[r²SCAN] Ba2CoSbO6 in C2/m: volumetric mass density = 6.62 g/cc, energy above the lowest-energy combination of other phases = -17 meV per atom, E_coh = 5.06 eV/atom
[r²SCAN] ThCN in C2/m, without spin polarization: volumetric mass density = 8.38 g/cc, E_coh = 7.26 eV/atom
[GGA-PBE] Li3Ho2Bi3 in R-3m: volumetric mass density = 8.20 g/cc, energy above the lowest-energy combination of other phases = 4 meV per atom, electronic density of states at the Fermi level N(EF) = 0.119 per eV per atom
[r2SCAN+rVV10] LiCu3Tc2O6 in P-1: volumetric mass density = 6.27 g/cc, energy above the lowest-energy combination of other phases = 11 meV per atom, E_coh = 5.04 eV/atom